PBE run on MnSn2 [I4/mcm], -1% uniaxial strain along [100] finished: lattice constant c = 5.410 Å, density = 8.262 g/cm³, mean distance to the nearest neighbour = 2.771 Å, shortest distance from Sn to its first shell of neighbours = 2.804 Å, longest distance from Sn to its first shell of neighbours = 3.500 Å, mean transverse strain = 0.161 % [lab value: unstrained MnSn2 (CuAl2 type (C16), I4/mcm): a = 6.65, c = 5.43 Å]
PBEsol run on ordered Hf0.6Zr0.4C [No. 166], under uniaxial strain of -1% in the [0001] direction finished: lattice constant a = 3.283 Å, lattice constant c = 39.71 Å, density = 10.46 g/cm³, mean distance to the nearest neighbour = 2.309 Å, shortest distance from Zr to its first shell of neighbours = 2.322 Å, longest distance from Zr to its first shell of neighbours = 2.325 Å
PBEsol run on ordered Ta2.5Nb2.5Ge3 [No. 8] finished: lattice constant a = 9.355 Å, lattice constant b = 9.361 Å, lattice constant c = 7.587 Å, density = 11.45 g/cm³, mean distance to the nearest neighbour = 2.620 Å, β of the conventional cell = 128.0 °
PBEsol run on AlPS4, sheet finished: energy of formation = -0.60 eV per atom
LDA run on As5O12P3 [No. 1] (remark: doubtful) finished: hole mass (harmonic mean over directions) = 3.979 m_e
PET-OMat-S (machine-learned potential) run on Al2LaN4Sc [No. 166] finished: energy of formation = -1.19 eV per atom
MACE-MPA-0 (machine-learned potential) run on B4MnV [No. 47] finished: volume = 7.6 Å³ per atom
MACE-MPA-0 (machine-learned potential) run on CeCuGdO4 [No. 63] finished: lowest optical phonon at the zone centre (negative if imaginary) = -129.6 cm⁻¹